Computed values

## In1 Li2 Tm1 (No. 225), using the TmAu₂In cell parameters
PW91 results
DOS within ~0.2 eV of EF: 2.324 states/eV per atom
mean magnitude of the group velocity on the Fermi surface: 0.980 10⁵ m/s
spin polarisation in the vicinity of the Fermi level: -83.09 %
largest local magnetic moment (spin contribution): 1.362 μ_B

## Al1 P3 Sb2 (No. 187)
TPSS results
DOS within ~0.2 eV of EF: 0.309 states/eV per atom

## Ga2NP (P-3m1)
rVV10 results
DOS within ~0.2 eV of EF: 0.366 states/eV per atom
mean magnitude of the group velocity on the Fermi surface: 8.219 10⁵ m/s

## Ag1 Al1 (No. 166)
SCAN results
DOS within ~0.2 eV of EF: 0.325 states/eV per atom
mean magnitude of the group velocity on the Fermi surface: 9.680 10⁵ m/s

## rock-salt titanium nitride, -1.5% isotropic strain within the (001) plane
DFT (r2SCAN) results
DOS within ~0.2 eV of EF: 0.398 states/eV per atom
mean magnitude of the group velocity on the Fermi surface: 7.417 10⁵ m/s
strain-induced change in total energy: 9.694 meV per atom
mean biaxial stress (tension positive): -11.21 GPa

## Mo1 W1 (No. 65)
DFT-PBE results
DOS within ~0.2 eV of EF: 0.548 states/eV per atom
mean magnitude of the group velocity on the Fermi surface: 7.526 10⁵ m/s
ΔE relative to P21/m: -0.92 meV per atom

## Sn1 Te2 Zn1 (No. 166)
SCAN results
DOS within ~0.2 eV of EF: 0.305 states/eV per atom
mean magnitude of the group velocity on the Fermi surface: 8.144 10⁵ m/s

## lead telluride (No. 221), using the InTe cell parameters
DFT (r2SCAN) results
DOS within ~0.2 eV of EF: 0.554 states/eV per atom
mean magnitude of the group velocity on the Fermi surface: 6.737 10⁵ m/s

## Ni3Cu2Al5 (P4/mmm), +3% uniaxial strain along [110], other dimensions held
WC results
remark: doubtful: the k-mesh, or the interpolation on it, may be too coarse
DOS within ~0.2 eV of EF: 0.279 states/eV per atom

## N3 Nb1 Ti2 (No. 71), +2.25% isotropic strain within the (001) plane
rev-vdW-DF2 results
DOS within ~0.2 eV of EF: 0.442 states/eV per atom

## Ca1 O6 Ru2 Zr1 (No. 155)
DFT-PBEsol results
DOS within ~0.2 eV of EF: 0.552 states/eV per atom
spin polarisation in the vicinity of the Fermi level: -43.41 %
largest local magnetic moment (spin contribution): 0.528 μ_B

## Nb2 Ru3 Ta1 (No. 123), -2.4% isotropic strain within the (100) plane
DFT (r2SCAN) results
DOS within ~0.2 eV of EF: 0.996 states/eV per atom